Computed values

MACE-MPA-0 (machine-learned potential) run on tetragonal Ni₇Pt₂Fe₃ [P-4m2] finished: shear modulus (Hill average) = 100.3 GPa, Young's modulus (Hill average) = 260.3 GPa, elastic constant C11 = 303.5 GPa, elastic constant C12 = 167.3 GPa, elastic constant C13 = 168.6 GPa, elastic constant C33 = 312.8 GPa
PET-OMAD-S (machine-learned potential) run on orthorhombic Sc₈As₂SeS₅ [Immm] finished: shear modulus (Hill average) = 55.43 GPa, Young's modulus (Hill average) = 139.7 GPa, highest zone-centre vibration of the computed cell = 310.2 cm⁻¹, energy of mixing from Sc4AsSe3 and Sc4AsS3 in the Cmmm structure = 7.669 meV/atom, Poisson's ratio (Hill average) = 0.260, longitudinal speed of sound in a polycrystal = 6.310 km/s
PET-OMat-S (machine-learned potential) run on trigonal NiBa₂F₆ [P-3m1] finished: shear modulus (Hill average) = 30.84 GPa, Young's modulus (Hill average) = 80.62 GPa, elastic constant C11 = 112.7 GPa, elastic constant C12 = 45.12 GPa, elastic constant C13 = 50.76 GPa, elastic constant C33 = 108.7 GPa
SevenNet-0 (machine-learned potential) run on monoclinic Cr₄Ta₄Ti₃Hf [P2/m] finished: shear modulus (Hill average) = 40.08 GPa, Young's modulus (Hill average) = 112.2 GPa, highest zone-centre vibration of the computed cell = 270.8 cm⁻¹, energy of mixing from TiTaCr and HfTaCr in the Imma structure = -2.168 meV/atom, Poisson's ratio (Hill average) = 0.399, longitudinal speed of sound in a polycrystal = 4.681 km/s
PET-OMAD-S+D3(BJ) (machine-learned potential) run on monoclinic BiScSb₂S₃Te₃ [Pm] finished: shear modulus (Hill average) = 23.57 GPa, Young's modulus (Hill average) = 59.10 GPa, highest zone-centre vibration of the computed cell = 272.9 cm⁻¹, energy of mixing from Bi2Sb2S3Te3 and Sc2Sb2S3Te3 in the Pm structure = -3.108 meV/atom, Poisson's ratio (Hill average) = 0.254, longitudinal speed of sound in a polycrystal = 3.380 km/s
MACE-MPA-0 (machine-learned potential) run on MgCu4P2 [P42/mnm] finished: shear modulus (Hill average) = 33.23 GPa, Young's modulus (Hill average) = 90.07 GPa, elastic constant C11 = 150.7 GPa, elastic constant C12 = 81.08 GPa, elastic constant C13 = 83.32 GPa, elastic constant C33 = 138.6 GPa
r²SCAN run on cubic Rb₃TeF [Pm-3m] finished: shear modulus (Hill average) = 12.97 GPa, Young's modulus (Hill average) = 32.17 GPa, elastic constant C11 = 42.21 GPa, elastic constant C12 = 9.85 GPa, elastic constant C44 = 11.19 GPa, Poisson's ratio (Hill average) = 0.240
PBEsol run on triclinic AgLiK₂Rb₂As₂ [P-1] finished: shear modulus (Hill average) = 9.74 GPa, Young's modulus (Hill average) = 24.97 GPa, highest zone-centre vibration of the computed cell = 446.5 cm⁻¹, energy of mixing from RbKLiAs and RbKAgAs in the P21/m structure = -10.80 meV/atom, Poisson's ratio (Hill average) = 0.282, longitudinal speed of sound in a polycrystal = 3.040 km/s
PET-OMAD-S (machine-learned potential) run on VWTaC3 [P3m1] finished: shear modulus (Hill average) = 153.8 GPa, Young's modulus (Hill average) = 397.2 GPa, elastic constant C11 = 514.5 GPa, elastic constant C12 = 193.2 GPa, elastic constant C13 = 246.6 GPa, elastic constant C33 = 451.6 GPa
MACE-MPA-0 (machine-learned potential) run on HfNbPd [P4/nmm] finished: shear modulus (Hill average) = 55.05 GPa, Young's modulus (Hill average) = 145.4 GPa, elastic constant C11 = 190.2 GPa, elastic constant C12 = 112.6 GPa, elastic constant C13 = 97.71 GPa, elastic constant C33 = 218.4 GPa
PET-OMat-S (machine-learned potential) run on Zn6S2SeTe3 [Cm] finished: shear modulus (Hill average) = 25.62 GPa, Young's modulus (Hill average) = 65.73 GPa, highest zone-centre vibration of the computed cell = 280.6 cm⁻¹, Poisson's ratio (Hill average) = 0.283, longitudinal speed of sound in a polycrystal = 4.099 km/s, transverse speed of sound in a polycrystal = 2.256 km/s
MACE-MPA-0 (machine-learned potential) run on scheelite-type WCaO₄ finished: shear modulus (Hill average) = 12.85 GPa, Young's modulus (Hill average) = 36.30 GPa, elastic constant C11 = 122.0 GPa, elastic constant C12 = 59.77 GPa, elastic constant C13 = 40.25 GPa, elastic constant C33 = 103.2 GPa; vs experiment: shear modulus = 37.4 GPa (scheelite, single crystal, 298 K, isotropic average), Young's modulus = 96 GPa, C11 = 143.87 GPa (single crystal), C12 = 63.501 GPa (single crystal), C13 = 50.4 GPa (single crystal, 293 K), C33 = 128 GPa (single crystal, 293 K)